According to r²SCAN+rVV10, a shorted capacitor of polar (Pca21) Hf0.5Zr0.5O2 (111) between Ru(0001) electrodes (6 cation planes thick, ordered alloy, hcp Ru strained to fit the film, abrupt single-domain model, polarization counted from cubic fluorite, polarized from bottom to top, with one added O atom in the top electrode, one per 45 Å², neutral cell) (remark: not checked against measurements) has a distance from the added O to the nearest Ru (after relaxation) of 1.91 Å.